Simulation summary

Calculations on the reaction O-H* + O-Al(OiPr)2* → (O)2Al(OiPr)* + iPrOH (later ligand exchange; following O-H* + Al(OiPr)3 → O-Al(OiPr)2* + iPrOH; the grafted Al is bonded to one O and one OH of the surface) on amorphous SiO₂ with a surface OH density of 4.1 nm⁻² (1.45 nm² cell) with r2SCAN+rVV10 (remark: one patch of a glass that a learned potential made) yield a saddle-point distance R(H···O) of the bond formed in the reaction of 1.23 Å, a TS bond length of the scissile O-H bond of 1.19 Å, a TS bond length of the scissile Al-O bond of 1.81 Å and a saddle-point imaginary-mode frequency (lower bound) of 793 cm-1.